DFT results

[DFT-PBEsol] La6GeSe5 [C2/m, monoclinic]: atomic volume = 28 Å³ per atom
[PET-OMat-S (machine-learned potential)] SrPtAl2Si (strontium platinum aluminum silicide) [Fmm2, orthorhombic]: atomic volume = 20 Å³ per atom
[DFT-PBEsol] In2Al5GaSb2As6 [Fmm2]: atomic volume = 26 Å³ per atom
[MACE-MPA-0 (machine-learned potential)] CuPtSb (copper platinum antimonide) [Cmce, orthorhombic]: atomic volume = 18 Å³ per atom
[DFT-PBEsol] ZrPt7Si2 [I4/mmm]: atomic volume = 16 Å³ per atom
[DFT-PBEsol] intermetallic Sr3Au2Sn [P4/mmm, tetragonal]: atomic volume = 28 Å³ per atom
[PET-MAD-S 1.6 (machine-learned potential)] SnPtGe [F-43m]: atomic volume = 20 Å³ per atom
[DFT-PBEsol] CsH2N [P2_1/m, monoclinic]: atomic volume = 17 Å³ per atom